{"compound": "Sn₃Si₄Ge₇", "space_group": "R3m, no. 160", "system": "+1.5% biaxial strain in the (0001) plane, other dimensions held", "method": "GFN1-xTB (tight binding)", "energy difference ΔE with respect to the unstrained lattice [meV atom⁻¹]": 5.158, "direction-averaged in-plane stress σip (positive for tension) [GPa]": 2.115}
{"compound": "ZnS", "space_group": "P3m1", "system": "-1.2% biaxial strain in the (0001) plane", "method": "DFT-r2SCAN", "energy difference ΔE with respect to the unstrained lattice [meV atom⁻¹]": 2.957, "direction-averaged in-plane stress σip (positive for tension) [GPa]": -1.956}
{"compound": "hcp Cu", "system": "-1.2% biaxial strain in the (11-20) plane", "method": "PET-OMat-S (machine-learned potential)", "energy difference ΔE with respect to the unstrained lattice [meV atom⁻¹]": 2.150, "direction-averaged in-plane stress σip (positive for tension) [GPa]": -2.358}
{"compound": "Ga₃AlP₃As", "space_group": "R3m, no. 160", "system": "+1% biaxial strain in the (0001) plane", "method": "GFN1-xTB (tight binding)", "energy difference ΔE with respect to the unstrained lattice [meV atom⁻¹]": 1.962, "direction-averaged in-plane stress σip (positive for tension) [GPa]": 1.393}
{"compound": "ordered Na₀.₅Li₀.₅S", "space_group": "P3m1, no. 156", "system": "+1.5% biaxial strain in the (0001) plane", "method": "PBEsol+D3", "energy difference ΔE with respect to the unstrained lattice [meV atom⁻¹]": 2.174, "direction-averaged in-plane stress σip (positive for tension) [GPa]": 1.210}
{"compound": "Ga5P2As3", "space_group": "Imm2", "system": "+2% uniaxial strain along [010]", "method": "GFN1-xTB (tight binding)", "energy difference ΔE with respect to the unstrained lattice [meV atom⁻¹]": 2.504, "stress along the uniaxial loading direction (positive for tension) [GPa]": 1.694}
{"compound": "zinc titanium oxide ZnTiO₃", "space_group": "Pna2₁, no. 33", "system": "+3% biaxial strain in the (001) plane", "method": "DFT-r2SCAN", "energy difference ΔE with respect to the unstrained lattice [meV atom⁻¹]": 15.34, "direction-averaged in-plane stress σip (positive for tension) [GPa]": 7.709}
{"compound": "MnFeNi2", "space_group": "C2/m", "system": "-1% uniaxial strain along [100]", "method": "MACE-MPA-0 (machine-learned potential)", "remark": "not the ground state", "energy difference ΔE with respect to the unstrained lattice [meV atom⁻¹]": 1.112, "stress along the uniaxial loading direction (positive for tension) [GPa]": -3.137}
{"compound": "magnesium cadmium selenide MgCd₂Se₃", "space_group": "P2₁, no. 4", "system": "-0.5% uniaxial strain along [010]", "method": "PET-OMAD-S (machine-learned potential)", "energy difference ΔE with respect to the unstrained lattice [meV atom⁻¹]": 0.081, "stress along the uniaxial loading direction (positive for tension) [GPa]": -0.184}
{"compound": "Pb₃Se₂Te", "space_group": "C2/c, no. 15", "system": "-0.8% biaxial strain in the (100) plane", "method": "DFT-PBE", "energy difference ΔE with respect to the unstrained lattice [meV atom⁻¹]": 0.825, "direction-averaged in-plane stress σip (positive for tension) [GPa]": -0.511}
{"compound": "Mg2Zn3O5", "space_group": "Cm", "system": "+1.5% shear strain between [010] and [001]", "method": "rigid-ion Morse (force field)", "energy difference ΔE with respect to the unstrained lattice [meV atom⁻¹]": 0.248, "shearing stress (τ) [GPa]": 0.448}
{"compound": "indium gallium aluminum nitride InGaAl₄N₆", "space_group": "Cm, no. 8", "system": "+1.6% biaxial strain in the (100) plane", "method": "DFT-PBEsol", "energy difference ΔE with respect to the unstrained lattice [meV atom⁻¹]": 5.894, "direction-averaged in-plane stress σip (positive for tension) [GPa]": 5.231}
{"compound": "HfZrO4", "system": "sheet, +1% uniaxial strain in its plane, at right angles to a shortest lattice vector", "method": "DFT-PBEsol", "energy difference ΔE with respect to the unstrained lattice [meV atom⁻¹]": 1.354, "2D uniaxial stress σ (positive in tension) [N/m]": 1.583}
{"compound": "Eu₂OTe", "space_group": "R3̄m, no. 166", "system": "+1.6% uniaxial strain along [11-20]", "method": "MACE-MPA-0 (machine-learned potential)", "energy difference ΔE with respect to the unstrained lattice [meV atom⁻¹]": 0.592, "stress along the uniaxial loading direction (positive for tension) [GPa]": 0.464}
{"compound": "Cu6SnSi", "space_group": "Pmm2", "system": "+2.4% uniaxial strain along [010], other dimensions held", "method": "PET-OMAD-S (machine-learned potential)", "energy difference ΔE with respect to the unstrained lattice [meV atom⁻¹]": 3.066, "stress along the uniaxial loading direction (positive for tension) [GPa]": 3.097}
{"compound": "zirconium nitride ZrN", "space_group": "P6₃/mmc, no. 194", "system": "-1.5% biaxial strain in the (0001) plane, other dimensions held", "method": "CHGNet 0.3.0 (machine-learned potential)", "energy difference ΔE with respect to the unstrained lattice [meV atom⁻¹]": 9.104, "direction-averaged in-plane stress σip (positive for tension) [GPa]": -7.953}